Calculated properties

Si(100)-(2×1) slab fully H-capped at the dimers, one H per dimer atom, etch step (*Si)2(*SiH)SiH + HBr(g) → (*Si)2SiHBr + *SiH2 (HBr breaking the Si-Si dimer bond), 1.18 nm² cell | r2SCAN+rVV10 (remark: this method missed its lab check on barriers) | activation energy from the adsorbed state 1.13 eV | TS energy relative to separated reactants 0.99 eV | energy barrier for the back reaction 1.96 eV | overall energy barrier (largest energy rise from any state to any later state) 1.13 eV